Relaxed structures from a DFT study of Se on N's site at the threading edge (a-type) dislocation in GaN (P63mc)

They can include metastable forms and reference structures, such as a clean host or a free molecule. Learned potentials proposed many of the starting structures, and made any amorphous part.

The defect in the dipole's cell (Ga340N339Se, charge +1), relaxed in r2SCAN:
680
Lattice="27.1054 0 -0.0001 1.511 27.6512 -0.0001 0 0 10.3674" pbc="T T T"
Ga 12.809 1.777 -0.001
Ga 26.258 1.763 0
Ga 2.561 1.941 0
Ga 9.421 1.952 -0.001
Ga 4.124 4.739 0
Ga 7.864 4.756 0
Ga 17.974 9.809 0.001
Ga 21.074 9.775 0.001
Ga 14.91 9.944 0
Ga 24.166 9.852 0.001
Ga 27.196 10.045 0
Ga 11.894 10.13 -0.001
Ga 19.519 12.544 0.002
Ga 22.58 12.566 0.002
Ga 16.496 12.691 0.001
Ga 25.59 12.763 0
Ga 13.499 12.892 -0.001
Ga 10.526 13.12 -0.001
Ga 21.038 15.257 0.002
Ga 18.051 15.419 0.002
Ga 24.021 15.463 0.002
Ga 15.074 15.655 0.001
Ga 26.986 15.758 0.001
Ga 12.077 15.856 0.002
Ga 2.899 15.966 0.002
Ga 5.971 16.05 0.001
Ga 9.045 16.009 0.002
Ga 19.646 18.09 0.005
Ga 22.418 18.108 0.005
Ga 16.723 18.401 0.003
Ga 25.337 18.463 0.003
Ga 13.692 18.596 0.005
Ga 1.28 18.674 0.005
Ga 10.618 18.741 0.003
Ga 4.382 18.789 0.003
Ga 7.507 18.81 0.002
Ga 15.552 21.277 0.002
Ga 26.522 21.323 0.002
Ga 12.325 21.443 0.001
Ga 2.668 21.484 0.001
Ga 9.113 21.539 0.001
Ga 5.896 21.555 0.001
Ga 4.209 24.245 0
Ga 10.795 24.229 0
Ga 7.506 24.286 0
Ga 15.921 26.672 0.005
Ga 26.159 26.677 0.005
Ga 2.455 26.849 0.002
Ga 12.541 26.845 0.001
Ga 5.838 26.998 0
Ga 9.171 26.996 0
N 5.212 7.795 1.949
N 6.78 7.806 1.95
N 17.977 9.817 1.945
N 21.078 9.781 1.944
N 24.171 9.86 1.944
N 14.906 9.954 1.946
N 11.876 10.144 1.944
N 27.212 10.054 1.942
N 3.037 10.373 1.922
N 8.942 10.416 1.923
N 5.989 10.648 1.898
N 19.526 12.561 1.937
N 22.573 12.583 1.937
N 16.503 12.703 1.942
N 25.583 12.773 1.939
N 13.507 12.909 1.944
N 1.439 13.06 1.936
N 10.532 13.132 1.937
N 4.439 13.289 1.928
N 7.527 13.311 1.928
N 21.037 15.295 1.922
N 18.046 15.426 1.934
N 24.024 15.469 1.933
N 15.076 15.67 1.944
N 26.981 15.768 1.94
N 12.084 15.874 1.943
N 2.89 15.983 1.939
N 9.057 16.028 1.94
N 5.971 16.065 1.939
N 19.57 18.111 1.918
N 22.49 18.128 1.917
N 16.672 18.405 1.939
N 25.386 18.461 1.937
N 13.674 18.611 1.946
N 1.296 18.685 1.945
N 4.389 18.797 1.945
N 7.51 18.818 1.946
N 10.617 18.753 1.946
N 18.51 21.084 1.926
N 23.543 21.107 1.927
N 19.521 1.539 1.965
N 16.174 1.607 1.962
N 22.876 1.594 1.961
N 26.26 1.734 1.964
N 12.808 1.754 1.964
N 2.565 1.916 1.966
N 9.417 1.93 1.967
N 5.994 2.091 1.973
N 17.879 4.282 1.959
N 21.167 4.269 1.958
N 24.48 4.344 1.959
N 14.579 4.379 1.959
N 0.735 4.499 1.962
N 11.238 4.539 1.963
N 4.17 4.71 1.971
N 7.816 4.728 1.972
N 19.524 7.011 1.952
N 22.735 7.033 1.952
N 16.322 7.076 1.953
N 25.958 7.148 1.953
N 13.118 7.215 1.954
N 2.095 7.361 1.951
N 9.89 7.413 1.952
N 15.457 21.288 1.954
N 26.614 21.331 1.953
N 12.297 21.446 1.953
N 2.696 21.482 1.953
N 9.108 21.537 1.953
N 5.903 21.551 1.953
Se 21.028 23.454 1.993
N 17.394 23.898 1.959
N 24.676 23.915 1.959
N 14.086 24.073 1.958
N 28.004 24.093 1.958
N 4.214 24.229 1.96
N 10.791 24.216 1.96
N 7.506 24.272 1.96
N 19.327 26.502 1.969
N 22.738 26.503 1.969
N 15.923 26.648 1.968
N 26.158 26.649 1.968
N 2.454 26.823 1.964
N 12.542 26.823 1.965
N 5.834 26.973 1.966
N 9.176 26.973 1.966
Ga 19.909 19.934 2.496
Ga 22.149 19.95 2.496
Ga 17.823 0.725 2.588
Ga 21.22 0.724 2.588
Ga 14.455 0.842 2.593
Ga 24.603 0.84 2.594
Ga 0.899 1.01 2.594
Ga 11.074 1.013 2.594
Ga 4.311 1.177 2.591
Ga 7.676 1.178 2.591
Ga 19.52 3.396 2.591
Ga 22.841 3.443 2.591
Ga 16.207 3.458 2.591
Ga 12.873 3.598 2.591
Ga 26.193 3.575 2.592
Ga 2.488 3.757 2.596
Ga 9.494 3.775 2.596
Ga 5.995 3.971 2.596
Ga 17.907 6.13 2.591
Ga 21.136 6.114 2.591
Ga 14.682 6.225 2.591
Ga 24.378 6.185 2.591
Ga 0.532 6.337 2.59
Ga 11.446 6.381 2.59
Ga 3.82 6.534 2.591
Ga 8.173 6.555 2.592
Ga 16.401 8.918 2.594
Ga 19.52 8.851 2.594
Ga 22.651 8.871 2.594
Ga 25.759 8.984 2.595
Ga 13.322 9.059 2.595
Ga 1.702 9.187 2.595
Ga 10.29 9.246 2.595
Ga 4.612 9.551 2.588
Ga 7.378 9.568 2.588
Ga 17.979 11.648 2.594
Ga 21.058 11.608 2.593
Ga 24.132 11.69 2.594
Ga 14.944 11.796 2.594
Ga 27.154 11.893 2.592
Ga 11.943 11.993 2.592
Ga 3.011 12.192 2.591
Ga 8.972 12.236 2.591
Ga 5.989 12.402 2.59
Ga 19.512 14.375 2.592
Ga 22.575 14.396 2.592
Ga 16.497 14.532 2.593
Ga 25.585 14.6 2.591
Ga 13.517 14.753 2.592
Ga 1.446 14.886 2.592
Ga 10.525 14.962 2.592
Ga 4.451 15.091 2.593
Ga 7.507 15.113 2.593
Ga 21.036 17.088 2.58
Ga 18.055 17.238 2.591
Ga 24.017 17.279 2.591
Ga 15.109 17.507 2.594
Ga 26.959 17.593 2.594
Ga 12.103 17.707 2.593
Ga 2.873 17.802 2.594
Ga 9.048 17.848 2.593
Ga 5.956 17.883 2.593
Ga 16.915 20.203 2.592
Ga 25.149 20.254 2.592
Ga 13.824 20.438 2.59
Ga 1.15 20.503 2.591
Ga 4.321 20.621 2.591
Ga 7.503 20.645 2.591
Ga 10.677 20.581 2.59
Ga 15.658 23.113 2.589
Ga 26.419 23.151 2.589
Ga 2.597 23.309 2.59
Ga 12.396 23.277 2.59
Ga 5.873 23.383 2.59
Ga 9.134 23.37 2.59
Ga 17.565 25.736 2.596
Ga 24.506 25.749 2.596
Ga 14.181 25.906 2.593
Ga 27.909 25.922 2.594
Ga 4.178 26.067 2.592
Ga 7.505 26.114 2.591
Ga 10.825 26.057 2.591
Ga 18.766 22.793 2.719
Ga 23.296 22.816 2.718
Ga 21.032 25.793 2.659
N 17.912 6.13 4.544
N 21.129 6.116 4.544
N 14.709 6.221 4.543
N 24.351 6.186 4.543
N 0.449 6.326 4.539
N 11.533 6.366 4.54
N 3.561 6.49 4.52
N 8.438 6.51 4.52
N 19.517 8.844 4.538
N 16.404 8.907 4.537
N 22.644 8.865 4.537
N 13.341 9.042 4.536
N 25.742 8.971 4.534
N 1.662 9.167 4.53
N 10.333 9.222 4.532
N 4.54 9.536 4.5
N 7.454 9.552 4.5
N 17.969 11.632 4.533
N 21.057 11.596 4.532
N 24.14 11.674 4.531
N 14.938 11.781 4.535
N 27.158 11.88 4.532
N 11.941 11.974 4.535
N 3.006 12.188 4.522
N 8.978 12.23 4.522
N 5.99 12.367 4.51
N 19.5 14.35 4.524
N 22.588 14.372 4.523
N 16.493 14.525 4.531
N 25.591 14.595 4.53
N 13.513 14.739 4.536
N 1.449 14.882 4.53
N 10.52 14.952 4.532
N 4.456 15.076 4.527
N 7.5 15.098 4.527
N 21.038 17.016 4.497
N 18.081 17.245 4.52
N 23.993 17.288 4.52
N 15.137 17.507 4.539
N 26.932 17.6 4.536
N 12.112 17.701 4.539
N 2.864 17.798 4.536
N 9.046 17.842 4.537
N 5.951 17.879 4.536
N 20.243 19.862 4.542
N 21.818 19.873 4.542
N 17.103 20.236 4.546
N 24.964 20.29 4.545
N 13.886 20.442 4.549
N 28.196 20.512 4.548
N 4.302 20.628 4.546
N 7.502 20.649 4.545
N 10.694 20.583 4.546
N 17.838 0.709 4.555
N 21.204 0.71 4.555
N 14.463 0.858 4.557
N 24.594 0.86 4.557
N 0.893 1.034 4.558
N 11.079 1.032 4.558
N 4.315 1.207 4.562
N 7.673 1.207 4.562
N 19.52 3.4 4.552
N 16.214 3.462 4.552
N 22.833 3.45 4.551
N 12.885 3.608 4.552
N 26.181 3.591 4.552
N 2.472 3.769 4.56
N 9.51 3.783 4.56
N 5.995 4.029 4.572
N 19.114 22.923 4.622
N 22.951 22.945 4.621
N 15.742 23.124 4.557
N 26.337 23.165 4.557
N 2.573 23.326 4.554
N 12.42 23.289 4.554
N 5.867 23.397 4.551
N 9.138 23.383 4.552
N 21.032 25.614 4.603
N 17.583 25.743 4.559
N 24.488 25.76 4.559
N 14.194 25.92 4.558
N 27.896 25.941 4.558
N 4.176 26.092 4.557
N 7.505 26.134 4.556
N 10.826 26.078 4.557
Ga 4.885 7.713 5.085
Ga 7.111 7.729 5.086
Ga 16.175 1.628 5.185
Ga 19.521 1.563 5.182
Ga 22.873 1.619 5.185
Ga 12.808 1.779 5.184
Ga 26.26 1.764 5.184
Ga 2.561 1.941 5.184
Ga 9.42 1.952 5.184
Ga 5.995 2.126 5.181
Ga 17.88 4.299 5.181
Ga 21.165 4.287 5.181
Ga 14.585 4.394 5.18
Ga 24.472 4.363 5.18
Ga 0.716 4.515 5.177
Ga 11.257 4.551 5.177
Ga 4.124 4.739 5.184
Ga 7.864 4.756 5.184
Ga 19.522 7.017 5.181
Ga 22.721 7.04 5.181
Ga 16.333 7.079 5.18
Ga 13.164 7.214 5.178
Ga 25.913 7.151 5.179
Ga 1.948 7.354 5.179
Ga 10.041 7.403 5.179
Ga 17.974 9.809 5.184
Ga 21.074 9.775 5.184
Ga 14.91 9.944 5.184
Ga 24.166 9.852 5.185
Ga 27.196 10.045 5.184
Ga 11.894 10.13 5.183
Ga 3.014 10.373 5.178
Ga 8.968 10.414 5.178
Ga 5.991 10.571 5.166
Ga 19.519 12.543 5.186
Ga 22.58 12.565 5.186
Ga 16.496 12.691 5.185
Ga 25.59 12.763 5.184
Ga 13.499 12.891 5.184
Ga 1.447 13.051 5.182
Ga 10.525 13.12 5.183
Ga 4.454 13.261 5.181
Ga 7.514 13.282 5.182
Ga 21.038 15.256 5.186
Ga 18.051 15.418 5.186
Ga 24.021 15.462 5.186
Ga 15.074 15.654 5.186
Ga 26.986 15.757 5.186
Ga 12.076 15.856 5.186
Ga 2.9 15.966 5.186
Ga 5.971 16.05 5.185
Ga 9.045 16.009 5.186
Ga 19.646 18.09 5.185
Ga 22.417 18.107 5.185
Ga 16.72 18.398 5.194
Ga 25.341 18.459 5.194
Ga 13.69 18.595 5.189
Ga 1.281 18.673 5.189
Ga 10.618 18.741 5.187
Ga 4.383 18.789 5.187
Ga 7.507 18.81 5.186
Ga 18.815 21.07 5.206
Ga 23.243 21.094 5.205
Ga 15.547 21.276 5.187
Ga 26.526 21.323 5.187
Ga 12.323 21.443 5.186
Ga 2.669 21.484 5.186
Ga 9.112 21.539 5.185
Ga 5.896 21.555 5.185
Ga 21.032 23.712 5.185
Ga 17.453 23.913 5.217
Ga 24.618 23.932 5.218
Ga 14.11 24.08 5.189
Ga 27.981 24.105 5.19
Ga 4.21 24.245 5.185
Ga 10.794 24.229 5.185
Ga 7.505 24.286 5.185
Ga 19.308 26.517 5.193
Ga 22.757 26.519 5.193
Ga 15.916 26.675 5.187
Ga 26.165 26.68 5.188
Ga 2.456 26.85 5.186
Ga 12.539 26.846 5.186
Ga 5.839 26.998 5.184
Ga 9.171 26.997 5.184
N 19.521 1.532 7.147
N 16.184 1.595 7.149
N 22.865 1.582 7.149
N 26.257 1.732 7.148
N 12.811 1.752 7.148
N 17.881 4.28 7.142
N 21.166 4.266 7.142
N 24.477 4.34 7.143
N 14.582 4.375 7.144
N 0.734 4.498 7.146
N 11.239 4.538 7.147
N 19.524 7.011 7.136
N 22.734 7.032 7.136
N 16.322 7.075 7.137
N 25.957 7.147 7.137
N 13.119 7.214 7.138
N 2.094 7.361 7.135
N 9.891 7.413 7.136
N 5.212 7.795 7.133
N 6.78 7.806 7.134
N 17.977 9.817 7.129
N 21.078 9.781 7.128
N 24.17 9.86 7.128
N 14.906 9.955 7.13
N 11.877 10.144 7.128
N 27.212 10.054 7.126
N 3.036 10.374 7.106
N 8.942 10.417 7.106
N 5.988 10.648 7.082
N 19.526 12.562 7.121
N 22.573 12.583 7.12
N 16.503 12.705 7.125
N 25.582 12.775 7.123
N 13.508 12.912 7.128
N 1.437 13.063 7.12
N 10.532 13.133 7.121
N 4.439 13.29 7.112
N 7.527 13.311 7.112
N 21.037 15.296 7.106
N 18.047 15.429 7.118
N 24.023 15.472 7.117
N 15.08 15.678 7.129
N 26.977 15.776 7.125
N 12.086 15.876 7.127
N 2.888 15.985 7.123
N 9.057 16.028 7.124
N 5.971 16.065 7.123
N 19.572 18.114 7.099
N 22.488 18.131 7.099
N 16.684 18.429 7.129
N 25.373 18.486 7.127
N 13.678 18.615 7.13
N 1.291 18.689 7.128
N 4.386 18.798 7.129
N 7.51 18.818 7.13
N 10.619 18.754 7.13
N 18.564 21.125 7.119
N 23.489 21.147 7.118
N 15.474 21.295 7.136
N 26.596 21.337 7.136
N 12.305 21.446 7.138
N 2.688 21.482 7.137
N 9.11 21.537 7.137
N 5.901 21.551 7.137
N 14.114 24.067 7.148
N 27.978 24.086 7.148
N 4.207 24.227 7.145
N 10.798 24.214 7.145
N 7.506 24.271 7.145
N 2.451 26.819 7.149
N 12.545 26.82 7.149
N 2.563 1.914 7.151
N 9.418 1.929 7.151
N 5.995 2.091 7.157
N 4.169 4.709 7.155
N 7.816 4.728 7.156
N 21.031 23.65 7.163
N 17.462 23.898 7.162
N 24.608 23.913 7.162
N 19.327 26.475 7.15
N 22.738 26.475 7.15
N 15.927 26.645 7.152
N 26.154 26.645 7.152
N 5.833 26.972 7.15
N 9.177 26.972 7.15
Ga 19.914 19.932 7.692
Ga 22.144 19.948 7.692
Ga 19.081 22.897 7.722
Ga 22.982 22.917 7.721
Ga 21.032 25.597 7.71
Ga 17.841 0.693 7.775
Ga 21.202 0.692 7.775
Ga 14.459 0.838 7.776
Ga 24.598 0.836 7.777
Ga 0.897 1.007 7.778
Ga 11.076 1.01 7.778
Ga 4.311 1.175 7.775
Ga 7.677 1.177 7.775
Ga 16.212 3.449 7.774
Ga 19.52 3.389 7.774
Ga 22.836 3.434 7.774
Ga 12.875 3.596 7.775
Ga 26.192 3.573 7.775
Ga 2.487 3.756 7.78
Ga 9.495 3.774 7.78
Ga 5.995 3.971 7.78
Ga 17.908 6.128 7.775
Ga 21.136 6.112 7.775
Ga 14.683 6.222 7.774
Ga 24.376 6.183 7.774
Ga 0.531 6.336 7.774
Ga 11.447 6.381 7.774
Ga 3.82 6.534 7.775
Ga 8.174 6.555 7.776
Ga 16.401 8.918 7.778
Ga 19.52 8.851 7.777
Ga 22.65 8.871 7.777
Ga 25.758 8.983 7.778
Ga 13.322 9.058 7.778
Ga 1.702 9.187 7.779
Ga 10.29 9.246 7.779
Ga 4.612 9.552 7.772
Ga 7.378 9.568 7.771
Ga 17.979 11.648 7.778
Ga 21.058 11.608 7.777
Ga 24.132 11.69 7.777
Ga 14.944 11.797 7.777
Ga 27.153 11.894 7.775
Ga 11.944 11.994 7.775
Ga 3.01 12.193 7.774
Ga 8.972 12.237 7.774
Ga 5.989 12.403 7.774
Ga 19.512 14.376 7.776
Ga 22.575 14.397 7.776
Ga 16.498 14.535 7.776
Ga 25.584 14.603 7.775
Ga 13.52 14.758 7.776
Ga 1.443 14.891 7.775
Ga 10.527 14.963 7.776
Ga 4.449 15.092 7.777
Ga 7.507 15.114 7.777
Ga 21.036 17.088 7.763
Ga 18.056 17.244 7.773
Ga 24.015 17.285 7.773
Ga 15.119 17.519 7.777
Ga 26.949 17.607 7.777
Ga 12.107 17.71 7.776
Ga 2.869 17.805 7.778
Ga 9.049 17.849 7.777
Ga 5.955 17.884 7.777
Ga 16.954 20.244 7.777
Ga 25.11 20.295 7.777
Ga 13.839 20.444 7.772
Ga 1.135 20.509 7.773
Ga 4.316 20.622 7.774
Ga 7.504 20.645 7.774
Ga 10.682 20.582 7.774
Ga 15.718 23.112 7.776
Ga 26.36 23.15 7.776
Ga 2.582 23.309 7.773
Ga 12.412 23.276 7.773
Ga 5.87 23.382 7.774
Ga 9.137 23.37 7.774
Ga 17.575 25.733 7.783
Ga 24.497 25.745 7.783
Ga 14.188 25.902 7.777
Ga 27.902 25.918 7.777
Ga 4.176 26.066 7.775
Ga 7.505 26.114 7.775
Ga 10.828 26.055 7.775
N 17.842 0.703 9.743
N 21.2 0.703 9.742
N 14.465 0.855 9.74
N 24.592 0.857 9.74
N 0.892 1.033 9.741
N 11.08 1.031 9.741
N 4.314 1.207 9.745
N 7.673 1.206 9.745
N 19.52 3.399 9.735
N 22.832 3.448 9.734
N 16.215 3.459 9.735
N 12.886 3.607 9.736
N 26.181 3.589 9.736
N 2.472 3.769 9.743
N 9.51 3.782 9.744
N 17.912 6.129 9.728
N 21.129 6.116 9.728
N 14.709 6.22 9.727
N 24.35 6.186 9.726
N 0.449 6.326 9.723
N 11.533 6.366 9.724
N 3.561 6.49 9.703
N 8.438 6.51 9.704
N 19.517 8.844 9.721
N 16.404 8.907 9.721
N 22.644 8.864 9.72
N 13.341 9.042 9.72
N 25.742 8.971 9.718
N 1.662 9.167 9.714
N 10.333 9.222 9.715
N 4.54 9.536 9.683
N 7.454 9.552 9.684
N 17.969 11.632 9.716
N 21.057 11.596 9.716
N 24.14 11.675 9.715
N 14.939 11.781 9.719
N 27.158 11.88 9.715
N 11.941 11.974 9.718
N 3.006 12.188 9.705
N 8.979 12.23 9.706
N 5.99 12.367 9.694
N 19.5 14.351 9.707
N 22.588 14.372 9.707
N 16.493 14.525 9.715
N 25.591 14.595 9.713
N 13.513 14.74 9.72
N 1.449 14.883 9.714
N 10.521 14.952 9.716
N 4.456 15.077 9.71
N 7.5 15.098 9.711
N 21.038 17.018 9.68
N 18.083 17.245 9.703
N 23.991 17.288 9.702
N 15.139 17.509 9.721
N 26.93 17.602 9.718
N 12.113 17.701 9.723
N 2.863 17.799 9.72
N 9.046 17.842 9.721
N 5.951 17.879 9.72
N 20.245 19.864 9.744
N 21.816 19.875 9.744
N 17.113 20.245 9.731
N 24.954 20.298 9.731
N 13.89 20.443 9.732
N 28.192 20.513 9.731
N 4.301 20.628 9.729
N 7.502 20.65 9.729
N 10.695 20.584 9.73
N 19.165 22.926 9.678
N 22.901 22.946 9.678
N 15.756 23.123 9.742
N 26.323 23.164 9.741
N 2.569 23.326 9.736
N 12.424 23.289 9.736
N 5.866 23.397 9.734
N 9.139 23.383 9.735
N 21.032 25.605 9.687
N 14.198 25.921 9.742
N 27.892 25.942 9.742
N 4.175 26.092 9.741
N 7.505 26.134 9.739
N 10.828 26.078 9.741
N 5.995 4.029 9.756
N 17.594 25.743 9.752
N 24.477 25.759 9.752
Ga 21.031 23.679 9.979
Ga 4.885 7.713 10.268
Ga 7.111 7.729 10.269
Ga 5.991 10.571 10.349
Ga 17.488 23.897 10.35
Ga 24.583 23.916 10.35
Ga 16.178 1.624 10.363
Ga 19.521 1.563 10.364
Ga 22.871 1.614 10.363
Ga 5.995 2.126 10.364
Ga 17.88 4.299 10.364
Ga 21.165 4.287 10.364
Ga 14.586 4.393 10.362
Ga 24.471 4.361 10.362
Ga 0.716 4.515 10.361
Ga 11.258 4.55 10.36
Ga 19.522 7.017 10.365
Ga 22.721 7.039 10.364
Ga 16.333 7.079 10.364
Ga 13.164 7.213 10.361
Ga 25.913 7.15 10.362
Ga 1.948 7.354 10.362
Ga 10.041 7.402 10.362
Ga 3.014 10.373 10.361
Ga 8.968 10.414 10.361
Ga 1.447 13.052 10.365
Ga 4.454 13.261 10.365
Ga 7.514 13.282 10.365
Ga 18.826 21.103 10.357
Ga 23.233 21.126 10.357
Ga 14.115 24.08 10.365
Ga 27.976 24.104 10.365
Ga 19.337 26.501 10.354
Ga 22.728 26.503 10.354
